At the PBEsol on r²SCAN geometries level, Ga migration by the interstitial mechanism in WSi2 (I4/mmm) (remark: not checked against measurements; a lower, disordered structure isn't counted) shows an in-plane migration barrier, (001) plane of 0.46 eV and a 3D migration barrier of 2.96 eV.